{"compound": "single Ru adatom at a B step (with a triangular microfacet) of Ru(0001), with Ta in every third edge site", "method": "r2SCAN+rVV10", "remark": "the program warned about an electronic state; the slab's magnetism may be an artefact; the added element's arrangement is assumed", "energy change for attachment to the step from the lower terrace, relative to the terrace site [eV]": -0.633}
{"compound": "gaseous CHF2CF2CHF2", "system": "name: 1,1,2,2,3,3-hexafluoropropane", "method": "binary-encounter-Bethe (BEB) theory on G0W0 levels//ωB97X-D3(BJ)", "remark": "not checked against measurements", "⟨σ_ion v⟩ for Maxwellian electrons at kT_e = 2 eV [m³/s]": 2.7e-17, "⟨σ_ion v⟩ for Maxwellian electrons at kT_e = 3 eV [m³/s]": 4.6e-16, "⟨σ_ion v⟩ for Maxwellian electrons at kT_e = 5 eV [m³/s]": 5.5e-15, "⟨σ_ion v⟩ for Maxwellian electrons at kT_e = 10 eV [m³/s]": 4.7e-14}
{"compound": "H₃O⁺-assisted hydrolysis of the Ti–N bond of TiF₃-NHTi(OH)₃ (a model cluster for the oxidized titanium nitride surface) in water", "system": "hydrolysis reaction, 3 additional explicit waters, etchant concentration 1 mol/L", "method": "ωB97M-V/SMD//B3LYP-D4", "remark": "this method missed its lab check; includes the metal's uptake of water; the metal may hold too few waters; forms with a further bridge, which can be much lower, were left out", "Gibbs free energy of association of the separated reactants into the reactant complex at 25 °C [kJ mol⁻¹]": -87.6, "transition-state Gibbs energy measured from the separated reactants, for breaking of the Ti-N bond and transfer of H, 25 °C [kJ mol⁻¹]": -47.6, "Gibbs free energy of the product complex relative to the separated reactants at 25 °C [kJ mol⁻¹]": -142.6}
{"compound": "second transition state in the aqueous cleavage of the Ge-Ge bond of GeH(GeH3)2-GeH3 (a cluster model of germanium) by water (helped by NH3)", "system": "3 further explicit waters, etchant at 1 mol/L, direct path with no adduct; at this point: H transfer", "method": "B3LYP-D4/C-PCM", "r(Ge–Ge_leaving) [Å]": 4.152, "imaginary frequency magnitude [cm⁻¹]": 1365}
{"compound": "pseudomorphic Al₀.₂₅Ga₀.₇₅N layer on a GaN(0001) substrate", "system": "N atom (bonded to 4 Ga at 1.94 to 1.98 Å; 5.1 Å from the defect's centre; 1.6 Å into the GaN from the interface at the Ga face (0001) of GaN) at an N vacancy (charge +1; 3.5 Å into the Al0.25Ga0.75N from the interface at the Ga face (0001) of GaN) in a stack", "method": "PBEsol ΔSCF on HSE06 geometries", "remark": "atoms' shifts narrowly missed their lab check; one small model of the interface; the alloy is an ordered stand-in", "ΔEB(N 1s) with respect to the mean EB inside the GaN without the defect [eV]": 0.35, "initial-state component of the N 1s binding-energy shift, referenced to the average peak position inside the pristine GaN [eV]": 0.39, "core-hole relaxation part of the N 1s chemical shift with respect to the mean line inside the defect-free GaN [eV]": -0.04}
{"compound": "m-HfO₂", "system": "complex formed by a Sn-on-Hf substitution and a C-on-O substitution (SnHf–CO), O site in a shell of 4 Hf, mean radius 2.20 Å, charge states -1 and -2 with net moments of 1 μB and 0 μB respectively", "method": "r²SCAN", "remark": "one charge is never the lowest (negative U); such barriers missed their lab check, and real ones can be far lower", "ΔEb for electron capture, q = -1 (classical, from potential energy curves along the configuration coordinate) [eV]": 0.49, "Marcus barrier for electron capture in charge state -1 [eV]": 0.49}
{"compound": "unsupported 8-cation-layer Hf₀.₅Zr₀.₅O₂ (011) slab cleaved from the monoclinic P21/c phase", "system": "interleaved Hf and Zr planes, top and bottom surfaces each with 3 HCl adsorbed per 38 Å² cell", "method": "r2SCAN+rVV10", "remark": "not checked against measurements; some molecules are loosely bound and turn easily; sensitive to the arrangement of H", "layer-averaged cation Bader charge (cation layer 7, numbered from the side with the higher vacuum level) [e]": 2.64, "layer-averaged cation Bader charge (cation layer 8, numbered from the side with the higher vacuum level) [e]": 2.62}
{"compound": "amorphous oxide of In and Zn in the atomic ratio 1:2", "system": "O atom (neighbours Zn at 1.98 Å (which has 4 O), Zn at 1.99 Å (4 O), Zn at 2.00 Å (4 O), In at 2.08 Å (5 O); 2.38 Å from the defect) at an O vacancy (charge +2; the missing O was bonded to 2 In and 2 Zn; nearest metals In at 2.4 Å, Zn at 2.5 Å, Zn at 2.7 Å, In at 2.8 Å and Zn at 2.9 Å), spectrum broadened by 1 eV, photon energies calibrated using the experimental ZnO peak", "method": "LAK with a full core hole on r2SCAN geometries", "remark": "such values missed their lab check; a learned potential made the glass; includes a lasting rearrangement of the glass", "position of the 5th of 5 absorption peaks at the O K edge [eV]": 547.3}
{"compound": "amorphous multicomponent oxide with In, Ga and Zn cations in a mole ratio of 1:3:6", "system": "O atom (of a hydroxyl; neighbours Zn at 1.99 Å (which has 4 O), Zn at 2.01 Å (4 O), Zn at 2.04 Å (4 O); H at 0.971 Å; 0.97 Å from the defect) at interstitial H (charge +1; as a hydroxyl; nearest metals Zn at 2.5 Å, Zn at 2.5 Å, Zn at 2.6 Å, Ga at 3.1 Å and In at 3.6 Å)", "method": "LAK ΔSCF on r2SCAN geometries", "remark": "a learned potential made the glass; includes a lasting rearrangement of the glass; without the cell's charged background, about 0.2 eV higher per unit of positive charge", "EB(O 1s) − ⟨EB(O 1s, defect-free film)⟩ [eV]": 2.16}
{"compound": "amorphous SiO₂ capped with amorphous Al₂O₃", "system": "Al atom (bonded to 3 O at 1.79 to 1.89 Å and 1 Al at 2.73 Å; 1.5 Å from the defect's centre; 2.1 Å into the amorphous Al2O3 from the interface) at an O vacancy (charge 0; 2.6 Å into the amorphous Al2O3 from the interface) in a stack", "method": "r2SCAN ΔSCF on HSE06 geometries", "remark": "atoms' shifts narrowly missed their lab check; one small model of the interface; the frozen core made Al's shifts 12% off in test molecules", "Al 2p core-level shift (CLS) referenced to the same atom in the defect-free cell [eV]": -1.02}
{"compound": "Al₈SbAs₇", "space_group": "F-43m, no. 216", "system": "Mo interstitial (Moᵢ), alloy with an ordered atomic arrangement", "method": "HSE", "remark": "a lower state may be missing; a further charge may be stable; this method missed its lab check", "minimum stable charge q_min [e]": 0.00}
{"compound": "zinc-blende GaAs", "space_group": "F-43m", "system": "Be on Ga's site next to Si on Ga's site, charge 0, Cs symmetry, local vibrational mode: the 4th highest of 6", "method": "r²SCAN", "proportion of the vibrational mode's kinetic energy localised on the silicon of the defect": 0.81, "normalized kinetic energy distribution (KED) weight in the mode for a neighboring As atom 2.34 Å away from the defect's Be": 0.10, "normalized kinetic energy distribution (KED) weight in the mode for a neighboring As atom 2.41 Å away from the defect's Si": 0.05, "tilt of the defect Si atom's oscillation direction away from ⟨110⟩ [deg]": 8}
{"compound": "(101)-oriented α-cristobalite SiO₂ with a single-silanol surface concentration of 4.9 × 10¹⁴ cm⁻²", "system": "O atom (in C2H6GaO3; bonded to 2 O) of the adsorbed product of the step O-GaMe2* + O3 → O-GaMe(OOOMe)* (earlier: GaMe3 binds at O-H and loses Me as CH4), adsorbate coverage of 0.61 per nm²", "method": "PBEsol ΔSCF on r2SCAN+rVV10 geometries", "remark": "not checked against measurements; the product may have lower forms; less sure, as electrons probably drifted into a level that the hole pulls down", "O 1s BE shift relative to gas-phase O₃, O bonded to 2 O [eV]": -7.11}
{"compound": "Ta(NtBu)(NEt2)3 adsorbed on Si(110), with one H on each top Si atom", "system": "molecular adsorption, coverage 0.60 nm⁻²", "method": "rev-vdW-DF2//r2SCAN+rVV10", "remark": "not checked against measurements", "energy of adsorption, negative when adsorption is favorable [eV]": -0.80}
{"compound": "the reaction CH3C(C)NH2* → CH2C(C)NH2* + H* on Co/Si-terminated CoSi2(110)", "method": "harmonic transition-state theory on optB88-vdW//rev-vdW-DF2", "remark": "the same calculation in rev-vdW-DF2 missed its lab check on barriers; the barrier may be too low, as DFT didn't follow the whole path", "log10 k_fwd (s⁻¹) at 200 °C": -0.2, "log10 k_fwd (s⁻¹) at 300 °C": 1.8, "log10 k_fwd (s⁻¹) at 400 °C": 3.1, "log₁₀(k_−1/s⁻¹), reverse step, per site with θ = 1 for each reacting adsorbate, T = 300 °C": 7.9}
{"compound": "wurtzite BeO", "system": "Se-on-O substitution (SeO), μi = μi(pure element) for every species", "method": "HSE", "remark": "an unsure finite-size correction; not checked against measurements", "formation energy in the +6 charge state with the Fermi level at the valence band maximum [eV]": 2.27}